r²SCAN run on Ba2Pd17 (space group R-3m), (10-11) surface finished: surface energy = 1.21 J/m²
r²SCAN run on Nb21S8 (310) (space group No. 87) finished: surface energy = 1.80 J/m²